Cl loss from WO2Cl2* to give WO2Cl* and Cl* on the Si-terminated (112) facet of tetragonal-phase WSi2 already carrying 12.9 O adatoms per nm², 1.24 nm² surface supercell by r²SCAN+rVV10//rev-vdW-DF2 (remark: this method puts whole depositions too far uphill; the surface itself rearranges; an adsorbed state may be short-lived; it may split as it lands; the layer rearranges into a higher form than its reference, and a lower one may exist; may include a further rebuilding of the surface) => ΔE_r (each adsorbed species calculated separately) -1.73 eV
the reaction cyclo[CH(SiI2)CHCHCHCH]* → cyclo[CH(SiI)CHCHCHCH]* + I* on Mo/Si-terminated tetragonal MoSi2(110) by r²SCAN+rVV10//rev-vdW-DF2 (remark: not checked against measurements) => ΔE_r (each adsorbed species calculated separately) -0.19 eV
borophosphosilicate glass with three B and two P to 14 Si (modelled as Si28B6P4O75), reaction P-O + HBr → P-Br + H-O of one molecule with one P-O bond, mean over 3 typical bonds by rev-vdW-DF2 on r²SCAN+rVV10 geometries (remark: the same calculation in r2SCAN+rVV10 missed its lab check on reaction energies; the glass is a bond-switching model; at some sites it includes a lasting rearrangement of the glass) => reaction energy relative to the gas-phase molecule and the pristine glass (negative = exothermic) 0.82 eV
the reaction SiH3Cl* → SiH2Cl* + H* on Si-terminated CoSi2(111) precovered with 3.6 CO per nm², 1.12 nm² cell by r²SCAN+rVV10//rev-vdW-DF2 (remark: not checked against measurements) => ΔE_r (each adsorbed species calculated separately) -0.61 eV
elementary step *CH3OH → *CH2OH + *H on Ru(0001) in the presence of 1.9 adsorbed MeCp per nm², 1.59 nm² surface supercell by rev-vdW-DF2 (remark: not checked against measurements) => ΔE_r (each adsorbed species calculated separately) -0.38 eV
fragmentation of surface-bound Al(CH3)3 into Al(CH3)2 and CH3 adsorbates on Al-terminated RuAl(100) after preadsorption of 14.9 × 10¹⁴ F atoms/cm², 1.07 nm² surface supercell by optB88-vdW//rev-vdW-DF2 (remark: this method puts whole depositions too far uphill; the surface itself rearranges) => ΔE_r (each adsorbed species calculated separately) -0.70 eV
reaction Ni(tmeda)(C2H5)Cl* → Ni(tmeda)Cl* + C2H5* on Al-terminated NiAl(100), tmeda: tetramethylethylenediamine by rev-vdW-DF2 (remark: this method puts whole depositions too far uphill; a bond is so stretched that an adsorbate may be little more than its pieces; a pose with a barely broken bond is lower) => ΔE_r (each adsorbed species calculated separately) -2.61 eV
PSG with a 1:8 P:Si atomic ratio (modeled as Si32P4O74), reaction P-O + H2S → P-SH + H-O of one molecule with one P-O bond, search over bonds of this kind, lowest result by PBE0-D3(BJ) on r²SCAN+rVV10 geometries (remark: the same calculation in r2SCAN+rVV10 missed its lab check on reaction energies; the glass is a bond-switching model) => reaction energy relative to the gas-phase molecule and the pristine glass (negative = exothermic) -0.22 eV
SiH3CH3* → SiH2CH3* + H* on Si-terminated C54-TiSi2(111) with preadsorbed C6H6 at 1.7 nm⁻², 1.82 nm² surface supercell by rev-vdW-DF2 (remark: not checked against measurements; an adsorbed state may be short-lived) => ΔE_r (each adsorbed species calculated separately) -0.33 eV
otherwise adsorbate-free GaAs(110) surface, reaction CH3* + H* → CH4(g) (recombinative desorption) at two bonded surface atoms (In-CH3 and As-H), surface cell area 1.35 nm² by HSE06-D3(BJ)//r²SCAN+rVV10 (remark: not checked against measurements) => overall reaction energy, products separated -0.34 eV, ΔE_rxn (adsorbed products, before desorption) -0.58 eV, product desorption energy 0.24 eV
CaMgSi2O6 (amorphous), reaction Ca-O + HF → Ca-F + H-O of one molecule with one Ca-O bond, mean of representative bonds, n = 3 by r²SCAN+rVV10 (remark: this method missed its lab check on reaction energies; a learned potential made the glass; the search is unsure in glasses with a metal; many such bonds gave no path; at some sites the attacked bond doesn't fully break; at some sites it includes a lasting rearrangement of the glass) => reaction energy relative to the gas-phase molecule and the pristine glass (negative = exothermic) -0.21 eV
adsorbed HI splitting into H* and I* on the Al/Co-terminated CoAl (110) facet precovered with 3.3 I per nm², 0.91 nm² surface supercell by rev-vdW-DF2 (remark: not checked against measurements) => ΔE_r (each adsorbed species calculated separately) -2.45 eV
non-crystalline SiOCN with 11 atom % H (represented by Si40O40N18C10H14), reaction Si-N + HBr → Si-Br + H-N of one molecule with one Si-N bond, one typical site, bond length 1.74 Å, attacked Si bound to 3 O and 1 N, leaving N bound to 1 H and 2 Si with angles of 107° and 139° to that bond by PBE0-D3(BJ) on r²SCAN+rVV10 geometries (remark: the same calculation in r2SCAN+rVV10 missed its lab check on reaction energies; the glass is a bond-switching model; the attacked bond doesn't fully break) => reaction energy relative to the gas-phase molecule and the pristine glass (negative = exothermic) 0.93 eV
the reaction CH2CHCHCH* → CH2CHCCH* + H* on Rh(100) by RPBE//rev-vdW-DF2 (remark: not checked against measurements) => ΔE_r (each adsorbed species calculated separately) -0.21 eV
hydroxylated rutile SnO2(110) with 4.7 on-top OH and 4.7 bridging OH per square nanometre, reaction O-H* + SnEt4 → O-SnEt3* + C2H6 (first ligand exchange), surface cell area 1.29 nm² by HSE06-D3(BJ)//r²SCAN+rVV10 (remark: not checked against measurements; other bonds change too; sensitive to the slab's thickness) => reaction energy from separated reactants to separated products -1.29 eV, energy of the adsorbed products relative to the separated reactants, before desorption -1.54 eV, product desorption energy 0.25 eV
clean Cu(111), reaction NH2* → NH* + H* (ligand's decomposition on a metal; following NH3 → NH2* + H), surface cell area 0.88 nm² by r²SCAN+rVV10 (remark: not checked against measurements) => reaction energy (ΔE_rxn) 0.46 eV, ΔE to the best-site product found 0.35 eV
reaction HfCp2(NH)Cl2* → HfCp2Cl2* + NH* on Hf/N-terminated HfN(100) by optB88-vdW//rev-vdW-DF2 (remark: this method puts whole depositions too far uphill) => ΔE_r (each adsorbed species calculated separately) 1.37 eV
the reaction CH3CH* + O* → CH3C* + OH* on Pt(111) by optB88-vdW//rev-vdW-DF2 (remark: not checked against measurements) => ΔE_r (each adsorbed species calculated separately) -0.75 eV
HCO(a) → CO(a) + H(a) on the Al-terminated (10-11) face of Ni2Al3 by RPBE//rev-vdW-DF2 (remark: not checked against measurements) => ΔE_r (each adsorbed species calculated separately) 0.95 eV
reaction ZrF4* + H* → ZrF3* + HF* on Al-terminated D023-ZrAl3(110) by RPBE//rev-vdW-DF2 (remark: this method puts whole depositions too far uphill) => ΔE_r (each adsorbed species calculated separately) 2.24 eV
the reaction AlHCl* → AlH* + Cl* on Al/Cu-terminated η2-CuAl(001) (axes b < c < a) by r²SCAN+rVV10//rev-vdW-DF2 (remark: this method puts whole depositions too far uphill) => ΔE_r (each adsorbed species calculated separately) -0.04 eV
β-Si3N4(0001) with 6.0 NH2 and 6.0 NH per nm², etch step (*N)2Si(OH)2 + H2O(g) + NH3(g) → (*N)Si(OH)3 + *NH + NH3(g) (H2O breaking the Si-N back bond, with NH3 as the proton's relay; once the site has reacted with 1 H2O; the site also has a dative bond to *NH2), 1.50 nm² cell by HSE06-D3(BJ)//r²SCAN+rVV10 (remark: not checked against measurements; other bonds change too) => reaction energy from the separated reactants to the separated products -1.43 eV, ΔE (separated reactants → separated products, best site) -1.47 eV, ΔE from separated reactants to adsorbed products, prior to desorption -1.80 eV, E_des of the gaseous product 0.37 eV
the reaction SiBr* + H* → HBr* + Si* on Si-terminated Mo5Si3(110) by optB88-vdW//rev-vdW-DF2 (remark: not checked against measurements) => ΔE_r (each adsorbed species calculated separately) 1.82 eV
reaction Ni(CH3N(CH2)CH2CH(CH3)O)(dmap)* → Ni(dmap)* + CH3N(CH2)CH2CH(CH3)O* on Ni(111), dmap: 1-dimethylamino-2-propoxide by rev-vdW-DF2 (remark: this method puts whole depositions too far uphill) => ΔE_r (each adsorbed species calculated separately) -0.05 eV